Computed values

Formula; Space group; System; Method; Remark; γ_surf [J/m^2]
Sn2ZnY (100) surface; P4/nmm; 8.6 Å film; rVV10; doubtful: it includes the strain energy of another functional's geometry; 1.0
ZnNiBa2 (11-20) surface; R3m; 8.7 Å film; HSE; doubtful: it includes the strain energy of another functional's geometry; 0.4
EuLiO2 (100) surface; Pnma; 16.9 Å film; GGA-PBEsol; -; 1.2
UTi2O6; C2/m; (110) surface, 10.3 Å film; GGA-PBEsol; -; 0.8
ordered MgIn0.75Ga0.25 (110) surface; P4/mmm; 4.5 Å film; DFT-LDA; doubtful: it includes the strain energy of another functional's geometry; 0.7
CrMgRbF6 (11-20) surface; P312; 10.5 Å film; SevenNet-0 (machine-learned potential); -; 0.6
ordered YGa0.2Al0.8 (110) surface; P4/mmm; 5.0 Å film; MACE-MPA-0 (machine-learned potential); -; 1.0
AlLa5Mg4 (110) surface; P4/mmm; 5.5 Å film; BEEF-vdW; doubtful: it includes the strain energy of another functional's geometry; 0.9